First-principles data

ordered Ag2Br2.5Cl0.5 (space group Cm) was studied in r2SCAN+rVV10, where its atomic volume equals 25.3 A^3/atom. Within r²SCAN, PtTl (space group P6_3/mmc) is found to have a calculated VBM–CBM gap of 0.00 eV. NaMg2InS4 (space group Cmmm) was studied in r²SCAN, where its atomic volume equals 19.1 A^3/atom. Within PBEsol, NbW3 (space group P4/mmm) is found to have an αK_T (PBEsol, 300 K) of 3.89 MPa/K and an absolute value of the mean linear thermal expansion coefficient at 300 K (PBEsol) of 4.6 ppm/°C. Sr2NiCu3Ga2 (space group R3m) was studied in r2SCAN+rVV10, where its atomic volume equals 20.1 A^3/atom. Within r²SCAN, Na2TeO4 (space group P2/c) is found to have a ρ of 3.77 g/cm3, an E_hull (compound itself excluded from the hull) of 71 meV atom⁻¹ and an E_coh of 3.74 eV atom⁻¹. In the lab, Na2TeO4 (orthorhombic, Pbcn) shows a density of 4.28 g/cm³ (measured density). YMgIn (space group P-62m) was studied in PBEsol, where its ρ(300 K) equals 40.4 μΩ·cm. CsBr2F (space group P4mm) was studied in HSE06, where its calculated VBM–CBM gap equals 3.08 eV.